First-principles data

Within SevenNet-0 (machine-learned potential), D0a TaNi3 (uniaxial [001] strain of +1.5%, laterally clamped) is found to have a strain energy of 2.603 meV/atom and a σ (uniaxial, tension positive) of 4.429 GPa.

Within DFT (LDA), YGaAlN3 [No. 156] is found to have a computed direct band gap of 1.836 eV.

Within DFT-PBEsol, La2RuCuSb4 [No. 115] (+1% equibiaxial strain in (100), other strain components zero) is found to have a net magnetic moment μ of 0.0 μB/atom.

InB4Sb5 [No. 8] was studied in DFT-PBEsol, where its ΔEf equals 0.4 eV/atom.